First-principles data

Ag-Al compound Ag8Al (I4/mmm, tetragonal) by EAM (force field) -> K_0 100 GPa
calcium copper zinc germanide (Ca2Cu4ZnGe3) (P-4m2, tetragonal), neutral vacancy on the Cu sublattice (site 2 of 3), vs. pure elements, 30 atoms/cell by MACE-MPA-0 (machine-learned potential) -> formation energy 0.95 eV